{"formula": "Li3Cr2VO6", "sg": "C2/m", "xc": "r2SCAN+U", "formation enthalpy [eV per atom]": -2.43}